Calculated properties

compound & theory & result \\
\hline
Fd-3m MgSc2S4(110) on P-4m2 Si3Ge(112) [diamond structure (110)] & r²SCAN+rVV10 with HSE06 band edges & valence offset (film less substrate) -2.10 eV; conduction offset (film less substrate) -0.316 eV \\
CdBr2 on InSe & r²SCAN+rVV10 & binding energy 10.1 meV/Å²; spacing 3.52 Å; interface dipole -0.0443 eV \\
Nb(110) on top of LiTaO3(11−20) & r²SCAN+rVV10 & spacing 1.19 Å \\
cubic PbS(100) grown on cubic SrZrO3(100) & r²SCAN+rVV10 & work of separation 1.25 J/m²; shortest distance across 2.71 Å; interface dipole 0.580 eV \\